Calculated properties

We ran HSE12 on Ag₃Sb [Pmmn, #59] and found that its lowest optical phonon frequency at Γ (imaginary shown as negative) is 49.91 cm^-1.
We ran r2SCAN on Ag₂In [Fd3̄m, #227] and found that its lowest optical phonon frequency at Γ (imaginary shown as negative) is -47.05 cm^-1.
When Cs2Li2OIBr [I4mm] is calculated with MACE-MPA-0 (machine-learned potential), the lowest optical phonon frequency at Γ (imaginary shown as negative) is -320.1 cm^-1.
When AuCo₂Fe₂Ti [Imm2, #44] (ε_biax = -1% in the (001) plane) is calculated with PBEsol (remark: doubtful), the lowest optical phonon frequency at Γ (imaginary shown as negative) is 134.0 cm^-1.
When AgAu₂CuIn₂ [C2, #5] is calculated with PBEsol, the lowest optical phonon frequency at Γ (imaginary shown as negative) is 26.32 cm^-1.
When NbTaV [Imma, #74] (shear strain of +4.5% between the [100] and [001] directions) is calculated with SevenNet-l3i5 (machine-learned potential), the lowest optical phonon frequency at Γ (imaginary shown as negative) is 72.97 cm^-1.
We ran rVV10 on ordered ZrSe₀.₇₅S₁.₂₅ [Cm, #8] (same cell size and shape as Nb₄Se₃S₅) and found that its lowest optical phonon frequency at Γ (imaginary shown as negative) is 38.50 cm^-1.
We ran r2SCAN on CsMg2Cd2P3 [R-3m] and found that its lowest optical phonon frequency at Γ (imaginary shown as negative) is 50.32 cm^-1.
We ran PBEsol on PSbSe [Immm, #71] and found that its lowest optical phonon frequency at Γ (imaginary shown as negative) is -56.14 cm^-1.
When half-Heusler HfRhSb [F4̄3m, #216] is calculated with PBEsol, the lowest optical phonon frequency at Γ (imaginary shown as negative) is 162.4 cm^-1, the mean high-frequency relative permittivity is 15.88, the mean long-wavelength refractive index is 3.985 and the optical birefringence (extraordinary minus ordinary) is 0.000.
We ran PBEsol on AgInC4N4 [P-43m] (at 1.5 GPa) and found that its lowest optical phonon frequency at Γ (imaginary shown as negative) is -38.06 cm^-1, its mean high-frequency relative permittivity is 2.407, its mean long-wavelength refractive index is 1.552 and its optical birefringence (extraordinary minus ordinary) is 0.000.
We ran PBEsol on F₆MgSi [Fm3̄m, #225] and found that its lowest optical phonon frequency at Γ (imaginary shown as negative) is -45.55 cm^-1, its mean high-frequency relative permittivity is 1.874, its mean long-wavelength refractive index is 1.369 and its optical birefringence (extraordinary minus ordinary) is 0.000.
We ran PBEsol on GaIn₂P₃Y₆ [C2/m, #12] and found that its lowest optical phonon frequency at Γ (imaginary shown as negative) is 50.82 cm^-1.
When ordered PbSe₀.₅Te₀.₅ [P4/nmm, #129] (ε_biax = +2.4% in the (001) plane) is calculated with PET-OMat-S (machine-learned potential), the lowest optical phonon frequency at Γ (imaginary shown as negative) is -58.62 cm^-1.
When CN [Pnnm, #58] (ε_biax = -4.5% in the (010) plane) is calculated with HISS, the lowest optical phonon frequency at Γ (imaginary shown as negative) is 390.7 cm^-1.
We ran rVV10 on Se₄SnZr [C2/m, #12] and found that its lowest optical phonon frequency at Γ (imaginary shown as negative) is 24.38 cm^-1.